Q: What does DFT-PBEsol give for randomly placed Ru atoms on Al sites in Al [Fm-3m] (2.9 per 100 lattice sites)?
A: The atomic RMSD from ideal lattice sites is 0.07 Å and the largest principal strain against the perfect crystal at equal volume, in any cell, uncertain by up to 2 points is 0.5 %.

Task: estimate the DFT-PBEsol result for randomly distributed substitutional Hf on Ti sites in TiSi2 (titanium disilicide) [Fddd, #70] (24.8 defects per 100 lattice sites, i.e. 74% of the Ti sublattice).
Answer: atomic RMSD from ideal lattice sites 0.05 Å and largest principal strain against the perfect crystal at equal volume, in any cell, uncertain by up to 2 points 0.5 %